{"compound": "SiCl2 adsorbed on W(110)", "method": "rev-vdW-DF2", "remark": "this method missed its lab check on binding energies; some starts fell apart, so it may be short-lived", "harmonic free energy of adsorption at 10 Pa (200 °C) [eV]": -1.77, "harmonic free energy of adsorption at 10 Pa (300 °C) [eV]": -1.51, "harmonic free energy of adsorption at 10 Pa (400 °C) [eV]": -1.25}